Formula; Space group; System; Functional; Remark; Result
barium copper phosphide (BaCu₂P₄); No. 70; structure optimized with r2SCAN, axes chosen so that c > b > a; DFT (PBEsol); -; "ballistic conductance per area (across the (001) plane) 0.108 ×10¹⁵ S/m²; ballistic conductance per area (across the (100) plane) 0.113 ×10¹⁵ S/m²; ballistic conductance per area (across the (010) plane) 0.122 ×10¹⁵ S/m²; ballistic conductance per area (across the (110) plane) 0.120 ×10¹⁵ S/m²; ballistic conductance per area (across the (101) plane) 0.114 ×10¹⁵ S/m²; ballistic conductance per area (across the (011) plane) 0.123 ×10¹⁵ S/m²"
YRh₅ intermetallic; No. 191; relaxed using the r2SCAN functional; hybrid DFT (HSE06); -; "ballistic conductance per area (across the (0001) plane) 1.18 ×10¹⁵ S/m²; ballistic conductance per area (across the (10-10) plane) 0.823 ×10¹⁵ S/m²; ballistic conductance per area (across the (11-20) plane) 0.863 ×10¹⁵ S/m²; ballistic conductance per area (across the (10-11) plane) 1.14 ×10¹⁵ S/m²"
Ba₂Mg₁₇ intermetallic; No. 166; relaxed using the r2SCAN functional; DFT (r2SCAN); -; "ballistic conductance per area (across the (0001) plane) 0.371 ×10¹⁵ S/m²; ballistic conductance per area (across the (10-10) plane) 0.331 ×10¹⁵ S/m²; ballistic conductance per area (across the (11-20) plane) 0.328 ×10¹⁵ S/m²; ballistic conductance per area (across the (10-11) plane) 0.341 ×10¹⁵ S/m²"
C54 TiGe2; Fddd; r2SCAN structure, axes a < b < c; DFT (PBEsol); -; ballistic conductance per area (across the (111) plane) 0.544 ×10¹⁵ S/m²
cubic TaC; -; relaxed using the r2SCAN functional; hybrid DFT (HSE06); -; "ballistic conductance per area (across the (001) plane) 0.942 ×10¹⁵ S/m²; ballistic conductance per area (across the (110) plane) 1.08 ×10¹⁵ S/m²; ballistic conductance per area (across the (111) plane) 1.14 ×10¹⁵ S/m²"
yttrium cadmium germanide (Y₂CdGe₂); No. 127; relaxed using the r2SCAN functional; DFT (r2SCAN); -; "ballistic conductance per area (across the (001) plane) 0.291 ×10¹⁵ S/m²; ballistic conductance per area (across the (100) plane) 0.201 ×10¹⁵ S/m²; ballistic conductance per area (across the (110) plane) 0.200 ×10¹⁵ S/m²; ballistic conductance per area (across the (101) plane) 0.285 ×10¹⁵ S/m²; ballistic conductance per area (across the (111) plane) 0.277 ×10¹⁵ S/m²"
yttrium iridium germanide (YIrGe₂); No. 71; structure optimized with r2SCAN, axes chosen so that c > b > a; DFT (r2SCAN); -; "ballistic conductance per area (across the (001) plane) 0.186 ×10¹⁵ S/m²; ballistic conductance per area (across the (100) plane) 0.423 ×10¹⁵ S/m²; ballistic conductance per area (across the (010) plane) 0.180 ×10¹⁵ S/m²; ballistic conductance per area (across the (110) plane) 0.399 ×10¹⁵ S/m²; ballistic conductance per area (across the (101) plane) 0.419 ×10¹⁵ S/m²; ballistic conductance per area (across the (011) plane) 0.184 ×10¹⁵ S/m²"
Hg; No. 191; relaxed using the r2SCAN functional; DFT (PBEsol); the lattice has imaginary phonons at 295 K in one or more functionals; "ballistic conductance per area (across the (0001) plane) 0.231 ×10¹⁵ S/m²; ballistic conductance per area (across the (10-10) plane) 0.290 ×10¹⁵ S/m²; ballistic conductance per area (across the (11-20) plane) 0.289 ×10¹⁵ S/m²; ballistic conductance per area (across the (10-11) plane) 0.253 ×10¹⁵ S/m²"
LiRuIn₂ intermetallic; No. 225; relaxed using the r2SCAN functional; DFT (r2SCAN); -; "ballistic conductance per area (across the (001) plane) 0.767 ×10¹⁵ S/m²; ballistic conductance per area (across the (110) plane) 0.756 ×10¹⁵ S/m²; ballistic conductance per area (across the (111) plane) 0.744 ×10¹⁵ S/m²"
Tl; No. 229; relaxed using the r2SCAN functional; DFT (r2SCAN); the lattice has imaginary phonons at 295 K in one or more functionals; "ballistic conductance per area (across the (001) plane) 0.745 ×10¹⁵ S/m²; ballistic conductance per area (across the (110) plane) 0.791 ×10¹⁵ S/m²; ballistic conductance per area (across the (111) plane) 0.752 ×10¹⁵ S/m²"
TlZr₂C MAX phase; -; relaxed using the r2SCAN functional; DFT (PBEsol); -; "ballistic conductance per area (across the (0001) plane) 0.150 ×10¹⁵ S/m²; ballistic conductance per area (across the (10-10) plane) 0.421 ×10¹⁵ S/m²; ballistic conductance per area (across the (11-20) plane) 0.405 ×10¹⁵ S/m²; ballistic conductance per area (across the (10-11) plane) 0.415 ×10¹⁵ S/m²"
Ca₂MgPd₂ intermetallic; No. 71; -; LAK; not checked against measurements; "ballistic conductance per area (across the (111) plane) 0.556 ×10¹⁵ S/m²; ballistic conductance per area (mean over all planes) 0.527 ×10¹⁵ S/m²"
BaAg₂Sn₂ intermetallic; No. 139; relaxed using the r2SCAN functional; DFT (PBEsol); -; "ballistic conductance per area (across the (001) plane) 0.518 ×10¹⁵ S/m²; ballistic conductance per area (across the (100) plane) 0.410 ×10¹⁵ S/m²; ballistic conductance per area (across the (110) plane) 0.406 ×10¹⁵ S/m²; ballistic conductance per area (across the (101) plane) 0.430 ×10¹⁵ S/m²; ballistic conductance per area (across the (111) plane) 0.417 ×10¹⁵ S/m²"
face-centered cubic Rh; -; -; hybrid DFT (HSE06); not checked against measurements; "ballistic conductance per area (across the (001) plane) 2.13 ×10¹⁵ S/m²; ballistic conductance per area (across the (110) plane) 2.10 ×10¹⁵ S/m²; ballistic conductance per area (across the (111) plane) 1.98 ×10¹⁵ S/m²; ballistic conductance per area (mean over all planes) 2.09 ×10¹⁵ S/m²"
vanadium boride (V₂B₃); No. 63; r2SCAN cell and atomic positions, with b > a > c; DFT (PBEsol); -; "ballistic conductance per area (across the (001) plane) 0.879 ×10¹⁵ S/m²; ballistic conductance per area (across the (100) plane) 0.740 ×10¹⁵ S/m²; ballistic conductance per area (across the (010) plane) 0.612 ×10¹⁵ S/m²; ballistic conductance per area (across the (110) plane) 0.737 ×10¹⁵ S/m²; ballistic conductance per area (across the (101) plane) 0.775 ×10¹⁵ S/m²; ballistic conductance per area (across the (011) plane) 0.874 ×10¹⁵ S/m²"
TiCu₃ intermetallic; No. 59; structure optimized with r2SCAN, axes chosen so that b > c > a; LAK; -; ballistic conductance per area (across the (111) plane) 0.582 ×10¹⁵ S/m²